First-principles data

Sc6RuAl3 in P21/m was studied in DFT (r2SCAN), where its average net Bader charge per Sc atom equals 1.28 e, its average net Bader charge per Ru atom equals -2.75 e and its average net Bader charge per Al atom equals -1.63 e. Within r2SCAN+rVV10 shifted to the HSE06 gap, tetragonal Rb2MgBr4 in I4/mmm, tetragonal is found to have a lowest photon energy with direct absorption coefficient α_dir ≥ 1 μm⁻¹ of 5.31 eV, a calculated E_onset − E_g of 0.27 eV, a lowest photon energy with direct absorption coefficient α_dir ≥ 10 μm⁻¹ of 5.94 eV, a direct absorption coefficient at 589 nm of 0.00 per μm and an ideal solar cell efficiency for a 0.5 μm thick absorber with direct absorption only of 0.0 %. orthorhombic HoZn3 in Pnma, orthorhombic was studied in DFT (r2SCAN), where its unscreened free-carrier plasma energy ħω_p equals 3.81 eV, its minimum unscreened plasma energy over polarizations equals 3.24 eV, its lowest plasmon energy equals 13.64 eV, its plasmonic FOM (−Re ε/Im ε) at 633 nm equals 0.10, its total solar absorptance of an opaque surface equals 39 % and its T_vis of a 10 nm film equals 22 %. tetragonal Dy2Pd2Cd in P4/mbm, tetragonal was studied in DFT (r2SCAN), where its nearest-neighbour spacing d(Pd–Pd) equals 2.79 Å, its Dy–Pd nearest-neighbor distance equals 2.84 Å and its Pd–Cd nearest-neighbor distance equals 3.01 Å. hexagonal Ta4GaC2P in P-6m2, hexagonal was studied in DFT (r2SCAN), where its plasma energy equals 4.75 eV, its rms band velocity at the Fermi level equals 6.25 ×10⁵ m/s, its bulk resistivity × electron mean free path equals 14.4 ×10⁻¹⁶ Ω m², its minimum plasma frequency equals 2.82 eV, its ω_p,max equals 5.46 eV and its electrical resistivity times electron mean free path (ρ·λ) for transport along the best axis equals 11.2 ×10⁻¹⁶ Ω m². tetragonal CrPd2Pt5 in I4/mmm, tetragonal was studied in DFT (r2SCAN), where its mean atomic volume equals 15 A^3/atom. Within DFT (r2SCAN), rhombohedral Cu3Co3Se8 in R-3m, rhombohedral is found to have a product of resistivity and electron mean free path along the least favourable axis of 22.5 ×10⁻¹⁶ Ω m². Mg5In4Ga in P4/mmm was studied in DFT (r2SCAN), where its Ga 4p electron count per atom (filled states) equals 2.8 and its centroid of the occupied Ga 4p PDOS (E_F = 0) equals -2.90 eV. Within DFT (r2SCAN), NaNbO3 in Pmn21 is found to have an electron effective mass of 0.71 m_e. tetragonal Mg2AuGaSe4 in I-42m, tetragonal was studied in r2SCAN+rVV10, where its energy separation between the two highest valence bands equals 0.01 eV. Within DFT (r2SCAN), Ta6W5Ir in Immm is found to have a bulk modulus of 267 GPa. Within r2SCAN+rVV10, monoclinic LaYC in C2/m, monoclinic is found to have a number of electrons outside the atoms per formula unit of 0.05.